First-principles data

formula  case  functional  remark  base-10 logarithm of the TiSi2(001)-to-SiO2 uptake rate ratio at 250 °C  base-10 logarithm of the TiSi2(001)-to-SiO2 uptake rate ratio at 400 °C
bare C54-TiSi2(001) vs. a-SiO2 (4.1 OH/nm²)  initial uptake of MoCl5 after the inhibitor pyridine (100 Pa; a full layer wherever it stays), precursor at 10 Pa  transition-state theory on r2SCAN+rVV10 (no better than guessing on published processes)  this method missed its lab check on sticking probabilities; first steps on ideal surfaces, not a film's selectivity; one patch of a glass that a learned potential made; the slab has a lower form; this approach missed its lab check on selectivity; uptake on SiO2 may be too low; uptake on TiSi2(001) is rough  1.0  1.8